Calculations on In2NP (space group P4/mmm) with PBE (remark: doubtful: it includes the strain energy of another functional's geometry) yield a formation energy from the elements of 0.45 eV per atom.

With MACE-MPA-0 (machine-learned potential), we obtain for trigonal Li2RhScO4 (space group P-3m1, trigonal) a formation energy from the elements of -2.09 eV per atom.

With PBEsol, we obtain for monoclinic HfTa2C3 (space group C2/m, monoclinic) (remark: doubtful: it includes the strain energy of another functional's geometry) a formation energy from the elements of -0.87 eV per atom.

Calculations on rhombohedral Rb4ZnPAs (space group R3m, rhombohedral) with revPBE+D3(BJ) yield a formation energy from the elements of -0.34 eV per atom.

Calculations on InAlO3 (space group Cm) with PBEsol yield a formation energy from the elements of -2.19 eV per atom.

Calculations on monoclinic Sn4Si3C (space group Pm, monoclinic) with PBE yield a formation energy from the elements of 0.27 eV per atom.

With MACE-MPA-0 (machine-learned potential), we obtain for hexagonal VNbSe4 (space group P-6m2, hexagonal) (remark: doubtful: it includes the strain energy of another functional's geometry) a formation energy from the elements of -0.74 eV per atom.

Calculations on orthorhombic Pb2SbTaO6 (space group Amm2, orthorhombic) with r2SCAN (remark: doubtful: it includes the strain energy of another functional's geometry) yield a formation energy from the elements of -1.84 eV per atom.

With PBEsol, we obtain for CsScCl3 (space group P63/mmc) (remark: doubtful: it includes the strain energy of another functional's geometry) a formation energy from the elements of -2.07 eV per atom.

With PW91, we obtain for orthorhombic CaSrRu2O6 (space group Imm2, orthorhombic) (remark: doubtful: it includes the strain energy of another functional's geometry) a formation energy from the elements of -2.02 eV per atom.

Calculations on tetragonal ErRuNiSi2 (space group I-4m2, tetragonal) with PBE yield a formation energy from the elements of -0.83 eV per atom.

Calculations on rhombohedral CdAg4Sb2 (space group R-3m, rhombohedral) with vdW-DF-C09 (remark: doubtful: it includes the strain energy of another functional's geometry) yield a formation energy from the elements of 0.11 eV per atom.

With PBEsol, we obtain for GaBNSb (space group Pmn21) a formation energy from the elements of 0.01 eV per atom.

Calculations on hexagonal Hf3Ru2 (space group P6_3/m, hexagonal) with PBE yield a formation energy from the elements of -0.21 eV per atom.

With LDA, we obtain for trigonal Pb2CGe (space group P3m1, trigonal) a formation energy from the elements of 1.09 eV per atom.

Calculations on HfW2Ta3N6 (space group Pmm2) with rev-vdW-DF2 (remark: doubtful: it includes the strain energy of another functional's geometry) yield a formation energy from the elements of -0.88 eV per atom.

With PBE, we obtain for rhombohedral Ti2PbSnO6 (space group R-3, rhombohedral) a formation energy from the elements of -2.16 eV per atom.

With PBE, we obtain for monoclinic CoCu3Al8 (space group C2, monoclinic) (remark: doubtful: it includes the strain energy of another functional's geometry) a formation energy from the elements of -0.22 eV per atom.

With r2SCAN, we obtain for trigonal ScVBr6 (space group P-31m, trigonal) (remark: doubtful: it includes the strain energy of another functional's geometry) a formation energy from the elements of -1.64 eV per atom.

With SevenNet-0 (machine-learned potential), we obtain for tetragonal Cd2HfPbO6 (space group I4/m, tetragonal) a formation energy from the elements of -1.63 eV per atom.

Calculations on Zr2P2S (space group P63/mmc) with PBEsol yield a formation energy from the elements of -0.87 eV per atom.

With LDA, we obtain for hexagonal TaP (space group P-62m, hexagonal) a formation energy from the elements of -0.39 eV per atom.

Calculations on hexagonal HfMn6SiP3 (space group P-6m2, hexagonal) with PBE yield a formation energy from the elements of -0.63 eV per atom.

Calculations on orthorhombic Ga3AlN2As2 (space group Cmm2, orthorhombic) with PBEsol yield a formation energy from the elements of -0.26 eV per atom.